formula & symmetry & theory & calculated band gap E$_{g}$ [eV] \\
\hline
tetragonal MoNb$_{2}$ & I4/mmm, No. 139 & r2SCAN & 0.0 \\